r²SCAN predicts that Cr6Ti7 (10-11) in R-3m, rhombohedral (film 12.3 angstroms in thickness) has a calculated band-gap energy of 0.00 eV.

r2SCAN+D3(BJ) predicts that the (11-20) surface of RbLaSe2 in R-3m (17.6 Å film) has a γ_surf of 0.71 J m⁻².

r²SCAN predicts that the (001) surface of Ca3TaN3 in Cmcm (10.2 Å film) has a CBM depth below vacuum of 2.47 eV.

HSE gives the (100) surface of Ba2Au5Ga in I4mm (13.0 Å film) a calculated band-gap energy of 0.00 eV.

HSE gives Al substituting for Ge in GeCr2VSe6 in R3 (1 in 4) (remark: doubtful: it includes the strain energy of another functional's geometry) a substitutional energy of -2.34 eV.

MVS gives a (11-20)-oriented surface of RbHS (rubidium bisulfide) in R3m, rhombohedral (film 15.5 angstroms in thickness) a CBM depth below vacuum of 0.90 eV.

HSE predicts that ZnHgSSe (010) in Pm, monoclinic (film 6.0 angstroms in thickness) has a valence band maximum below the vacuum level of 6.31 eV.

SevenNet-l3i5 (machine-learned potential) predicts that a V_Al^× center (site 2 of 2) in Al2PtBa in R3m, rhombohedral (32-atom supercell, elemental reference states) has a formation energy E_f of 0.75 eV.

GGA-PBEsol gives ZnCoIrZr (110) in F-43m, cubic (film 4.3 angstroms in thickness) a work function Φ of 4.01 eV.

r2SCAN+SOC predicts that Zr4TiZn in Cmmm has a mean atomic volume of 20.6 Å^3/atom.

SG4 predicts that Ga2Pt9Ta in P4/mmm, tetragonal has a D(E) averaged from about 0.4 eV below to about 0.4 eV above EF of 0.416 states/eV per atom.

GGA-PBEsol predicts that a neutral Fe-on-Si antisite in FeAlSi in I4mm (27-atom cell) has a D(E) averaged from about 0.4 eV below to about 0.4 eV above EF of 0.350 states/eV per atom, a spin polarization around the Fermi energy of -9.53 %, a net spin magnetization integrated over the cell of 9.113 Bohr magnetons and a largest on-site spin moment of 2.098 Bohr magnetons.

HSE gives PdRhIr (0001) in P-3m1, trigonal (film 13.3 angstroms in thickness) a D(E) averaged from about 0.2 eV below to about 0.2 eV above EF of 0.954 states/eV per atom.

MACE-MPA-0 (machine-learned potential) gives Ta4C2N (11-20) in R-3m, rhombohedral (film 4.7 angstroms in thickness) a γ_surf of 2.71 J m⁻².

SCAN+rVV10 gives Au2SrSiSe4 (100) in I222, orthorhombic (film 9.8 angstroms in thickness) (remark: doubtful: it includes the strain energy of another functional's geometry) a γ_surf of 0.58 J m⁻².

HSE predicts that a (001)-oriented film of SnHfO4 (approximately 10 Å thick, indexed in the unit cell of the ordered structure) has a calculated minimum direct band gap of 3.994 eV.